Simulation summary

Task: estimate the r2SCAN+rVV10 result for Ac<sub>4</sub>As<sub>3</sub> in I-43d, #220.
Answer: E<sub>f</sub> -1.40 eV per atom

Q: What does r2SCAN give for GeSe<sub>24</sub>Sn<sub>11</sub> in P-3m1, #164?
A: The net magnetization is 0.00 μ_B/atom.

Q: What does r2SCAN give for a N<sub>5</sub>NbTi<sub>4</sub>(31-2) slab in C2/m, #12?
A: The surface formation energy is 1.41 J m-2.

Q: What does r2SCAN+rVV10 give for As2S3 in R-3m?
A: The E<sub>f</sub> is -0.07 eV per atom.
In the lab, As2S3 (orpiment, P21/c) shows a formation enthalpy of -22.156 kcal/mol (298 K).

Q: What does r2SCAN+rVV10 give for Os<sub>3</sub>Se<sub>4</sub>Te<sub>2</sub> in Pbca, #61?
A: The bulk elastic modulus is 161 GPa.

Task: estimate the r2SCAN result for an IrMg<sub>2</sub>Sn(10-11) slab in P6<sub>3</sub>/mmc, #194.
Answer: electron work function 3.52 eV

Q: What does perturbation theory (r2SCAN) give for TiAuAl in F-43m (temperature: 300, bands: hse06, carriers: electrons, doping: 19)?
A: The high-frequency dielectric constant used as input to AMSET is 22.0.

Task: estimate the r2SCAN result for AsO<sub>13</sub>Pb<sub>4</sub>Sn<sub>2</sub>Ta in Pmn2<sub>1</sub>, #31.
Answer: volume per atom 13.7 Å^3/atom

Q: What does r2SCAN give for As<sub>2</sub>Ni<sub>4</sub>Sc in P4<sub>2</sub>/mnm, #136?
A: The ρ<sub>ph</sub>(300 K) along the best-conducting direction (r2SCAN) is 21.44 μΩ-cm, the resistivity ratio of the least conductive to the most conductive direction at the r2SCAN level is 2.50, the phonon-limited electrical resistivity at 77 K from the Ziman formula is 5.32 μΩ-cm, the temperature coefficient of the phonon-limited resistivity at 300 K in r2SCAN is 0.365 % per K, the τ<sub>Drude</sub> (300 K, r2SCAN) is 15.8 fs and the plasma energy ħω_p (r2SCAN) is 2.94 eV.

Q: What does r2SCAN give for the (116) surface of LaNiRuP2 in I-4m2?
A: The surface formation energy is 1.19 J m-2.

Q: What does r2SCAN+rVV10 give for As<sub>2</sub>Lu<sub>3</sub>Se in Immm, #71?
A: The minimum directional plasma frequency is 4.29 eV, the maximum directional plasma frequency ω<sub>p</sub>,max is 4.72 eV, the a-axis plasma frequency is 4.29 eV, the b-axis plasma frequency is 4.50 eV, the intraband plasma frequency for c-axis polarisation is 4.72 eV and the root mean square Fermi velocity is 8.70 10⁵ m/s.

Q: What does r2SCAN give for AlAsCdGe<sub>3</sub>SSi<sub>3</sub> in R3m, #160?
A: The mass density is 4.08 g/cm³ and the atomisation energy per atom is 3.87 eV per atom.

Task: estimate the HSE06 result for Al<sub>4</sub>MgP<sub>6</sub>Si in C222, #21.
Answer: calculated minimum direct band gap 2.24 eV

Q: What does r2SCAN give for Cr<sub>2</sub>FO<sub>3</sub> in Pmn2<sub>1</sub>, #31?
A: The E<sub>f</sub> is -2.44 eV per atom.

Q: What does r2SCAN give for Ba<sub>2</sub>CsO<sub>8</sub>TlV<sub>2</sub> in P2<sub>1</sub>, #4?
A: The shear modulus is 24 GPa and the elastic modulus (E) is 61 GPa.

Q: What does DD-RSH-CAM with spin-orbit coupling give for silver metaniobate in R3c, #161?
A: The calculated band-gap energy is 4.16 eV.
Experiment gives AgNbO3 (perovskite) a band gap of 2.7 eV (approximate value).

Q: What does r2SCAN give for KO<sub>8</sub>Re<sub>2</sub>Tl in I-4, #82 (remark: without LO-TO splitting)?
A: The highest phonon wavenumber at q = 0 (without LO–TO splitting) is 992 cm^-1.

Task: estimate the r2SCAN, Reuss's bound at 300 K result for MnGeO4 in Cmmm.
Answer: r2SCAN Reuss-averaged bulk modulus at 300 K 239.4 GPa

Task: estimate the r2SCAN result for Hf3Ti2NbN6 in C2/m.
Answer: mass density 10.35 g/cm³, decomposition energy (negative if stable) 56 meV per atom, atomisation energy per atom 7.07 eV per atom and DOS at E<sub>F</sub> 0.38 per eV per atom

Task: estimate the HSE06 result for Rb₄KTlCd₂Ga₂Se₈ in Pc, no. 7.
Answer: net magnetization 0.00 μ_B/atom

Q: What does PBEsol give for a V<sub>3</sub>W(41-50) slab in R-3m, #166?
A: The surface formation energy is 3.19 J m-2.

Q: What does TASK give for CdLi<sub>2</sub>MgP<sub>2</sub> in P-4m2, #115?
A: The calculated min. direct gap minus E<sub>g</sub> (TASK mGGA) is 0.17 eV.

Q: What does r2SCAN give for the (001) surface of Ba2Pt5Hg in P2/m?
A: The surface formation energy is 0.72 J m-2.

Q: What does r2SCAN give for Zr2CdC in R-3m (spin-orbit: if heavy)?
A: The ρ<sub>ph</sub>(300 K) along the best-conducting direction (r2SCAN, SOC-corrected where applicable) is 28.85 μΩ-cm, the maximum-to-minimum directional resistivity ratio from r2SCAN with any spin-orbit coupling correction is 1.85, the phonon-limited resistivity at 77 K from the Ziman formula (r2SCAN, including any spin-orbit correction) is 5.34 μΩ-cm, the phonon-limited TCR at 300 K (r2SCAN, including any SOC correction) is 0.386 % per K, the electron Drude lifetime τ<sub>D</sub> at T = 300 K from r2SCAN, with spin–orbit correction if any is 11.8 fs and the plasma frequency (r2SCAN, with any SOC correction) is 3.48 eV.

Q: What does r2SCAN give for a MoTi<sub>3</sub>(102) slab in Immm, #71?
A: The electron work function is 3.38 eV.

Q: What does r2SCAN give for RuSc<sub>2</sub>Sn in Fm-3m, #225?
A: The E<sub>f</sub> is -0.55 eV per atom.

Task: estimate the r2SCAN+U result for LiCoSiO₄ in Imma, #74.
Answer: E<sub>f</sub> -2.29 eV per atom

Q: What does r2SCAN+rVV10 give for GeSi2As3 in C2/m?
A: The E<sub>f</sub> is -0.10 eV per atom.

Q: What does r2SCANh give for Bi<sub>3</sub>O<sub>7</sub>Ta in Cmcm, #63?
A: The optical permittivity ε<sub>opt</sub> is 6.00, the lowest optical phonon frequency at Γ is -152 cm^-1 and the ω<sub>max</sub>(Γ) with LO–TO splitting is 880 cm^-1.

Task: estimate the r2SCAN result for AgLi<sub>5</sub>Sb<sub>2</sub> in P-4m2, #115.
Answer: E<sub>f</sub> -0.62 eV per atom

Q: What does Boltzmann equation in the hybrid HSE06, with Sc's mass set to 69.7 give for GaO<sub>3</sub>Sc in C2/m, #12 (temperature: 300, mass of: Sc, mass: 69.7)?
A: The average κ<sub>L</sub> at 300 K (HSE06 BTE, one element's mass modified) is 21.74 W m⁻¹ K⁻¹, the κ<sub>L</sub> along the highest-κ<sub>L</sub> direction with one element's mass modified (BTE, HSE06, 300 K) is 31.74 W m⁻¹ K⁻¹, the smallest eigenvalue of κ<sub>lat</sub> (HSE06, phonon BTE, T = 300 K, one element's mass altered) is 15.18 W m⁻¹ K⁻¹, the lattice thermal conductivity anisotropy ratio κ<sub>max</sub>/κ<sub>min</sub> at 300 K (BTE, HSE06, one element's mass changed) is 2.09, the average κ<sub>L</sub> without isotope scattering at 300 K (HSE06 BTE, one element's mass modified) is 21.89 W m⁻¹ K⁻¹ and the average fractional linewidth Γ/ω at T = 300 K from the HSE06 phonon BTE with a fictitious mass for one atomic species is 1.08 %.

Task: estimate the r2SCAN result for Ca<sub>2</sub>Ir<sub>7</sub>OsY<sub>2</sub> in R3m, #160.
Answer: mass density 13.93 g/cm³, decomposition energy (negative if stable) 14 meV per atom, atomisation energy per atom 6.49 eV per atom and DOS at E<sub>F</sub> 0.56 per eV per atom